With r2SCAN, we obtain for the Mg-Rh-Cu compound Mg4RhCu [I422, No. 97] a heat of formation of -0.28 eV/atom. With r2SCAN+rVV10, we obtain for CsSnI2Cl [Cm, No. 8] an electron density-of-states effective mass of 0.49 m_e, a conduction band effective density of states N_c at room temperature of 8.7e+18 cm⁻³, a ΔE to next CB of 0.00 eV, an effective mass of holes of 0.068 m_e, a hole DOS effective mass of 0.073 m_e and a N_V (300 K) of 4.9e+17 cm⁻³. Calculations on the Sc-Mn-Ag compound Sc2MnAg [P4/mmm, No. 123] with r2SCAN yield a d(log moment)/d(log volume) of 0.49 and a B of 73.4 GPa. Calculations on the europium cadmium antimonide EuCd2Sb2 [P-3m1, No. 164] with r2SCAN+rVV10 yield a ħω_p of 0.88 eV, an RMS Fermi velocity of 3.59 ×10⁵ m/s, a bulk resistivity × electron mean free path of 250 ×10⁻¹⁶ Ω m², a smallest principal plasma frequency of 0.54 eV, a max. plasma freq. of 1.01 eV and a best-axis ρλ of 203 ×10⁻¹⁶ Ω m². With r2SCAN + SOC, we obtain for Rb6OBr4 [R-3c, No. 167] a r2SCAN+SOC band gap of 2.08 eV. With r2SCAN, we obtain for the strontium copper chromium selenide SrCuCrSe3 [P2_1/m, No. 11] a stiffness matrix element C11 of 65.9 GPa, a stiffness matrix element C12 of 33.3 GPa, a stiffness matrix element C13 of 43.5 GPa, a stiffness matrix element C22 of 129 GPa, a stiffness matrix element C23 of 30.9 GPa and a stiffness matrix element C33 of 108 GPa. With r2SCAN+rVV10, we obtain for C23H15BrO [P2_1, No. 4] an average electron effective mass of 8.90 m_e. Calculations on the plutonium vanadium oxide PuVO5 [C2/c, No. 15] with r2SCAN+U yield an E_VBM − E_VBM(opposite spin) of 0.73 eV and an energy of the other spin channel's band edge above the conduction band minimum of 0.83 eV. Calculations on C18H38Cl4CrO4Zn2 [P-1] with r2SCAN+rVV10 yield an unsigned quadrupole coupling constant (QCC) of Zn of 38.2 MHz and a highest-frequency Zn NQR line of 11.4 MHz. With r2SCAN, we obtain for Sc3Ir2Pt [P4/mmm] a ρλ product along the least favorable axis of 19.8 ×10⁻¹⁶ Ω m². Calculations on AgBi2IrO8 [Cmmm] with r2SCAN yield a ρλ product along the least favorable axis of 77.0 ×10⁻¹⁶ Ω m². With r2SCAN, we obtain for the actinium nickel silicide AcNiSi3 [I4mm, No. 107] an absorption cross section per unit volume of a small sphere in water from 400 to 700 nm of 11 μm²/μm³ and an absorption cross section per unit volume of a small sphere in water from 700 to 1350 nm of 4.6 μm²/μm³. With r2SCAN, we obtain for the Zr-Ir-Zn compound Zr3Ir2Zn [Pmma, No. 51] a Re(ε) at 633 nm of 1.7 and an ε″(633 nm) of 27. Calculations on the strontium chromium titanium oxide Sr3CrTi2O9 [C2/m, No. 12] with r2SCAN+U yield a mean Bader effective charge Q_B of Sr of 1.63 e, a mean Bader effective charge Q_B of Cr of 2.10 e, a mean Bader effective charge Q_B of Ti of 2.37 e and a mean Bader effective charge Q_B of O of -1.30 e. With r2SCAN+U, we obtain for PbCu2(TeO3)2Cl2 [P2_1, No. 4] a Curie temperature of 15 K, a MFA critical temperature T_c of 43 K, a Curie–Weiss temperature of -50 K and an energy span of the magnon dispersion of 22 meV. Calculations on TiFe4Pd [F-43m] with r2SCAN yield a CIELAB lightness L* of 82, an a* value of -1, a b* (CIELAB color) of 7 and a CIELAB chroma C* of 7.